Computed values

parakeldyshite (Na2ZrSi2O7) [P-1], element: Na; r²SCAN; Eb of the most loosely bound Na atom 4.75 eV; deinsertion voltage for the most easily removed sodium atom 4.75 V; V(pristine) − V(with one vacancy) for the most weakly bound Na atom -3.4 Å^3; change in total magnetization of the cell upon extraction of one sodium atom 1 μ_B; potential at which sodium deinsertion begins 4.75 V
Na3Ga2(PO4)2F3 [Cmcm], element: Na; r²SCAN; Eb of the most loosely bound Na atom 5.09 eV; deinsertion voltage for the most easily removed sodium atom 5.09 V; V(pristine) − V(with one vacancy) for the most weakly bound Na atom 0.1 Å^3; change in total magnetization of the cell upon extraction of one sodium atom 0.99 μ_B; potential at which sodium deinsertion begins 5.09 V
Na25ZrNb7O32 [#1], element: Na; r²SCAN; Eb of the most loosely bound Na atom 1.68 eV; deinsertion voltage for the most easily removed sodium atom 1.68 V; V(pristine) − V(with one vacancy) for the most weakly bound Na atom 10.1 Å^3; change in total magnetization of the cell upon extraction of one sodium atom 1 μ_B; potential at which sodium deinsertion begins 1.68 V
Na2ZnTiO4 [#7], element: Na; r²SCAN; Eb of the most loosely bound Na atom 4.66 eV; deinsertion voltage for the most easily removed sodium atom 4.66 V; V(pristine) − V(with one vacancy) for the most weakly bound Na atom -3.9 Å^3; change in total magnetization of the cell upon extraction of one sodium atom 1 μ_B; potential at which sodium deinsertion begins 4.66 V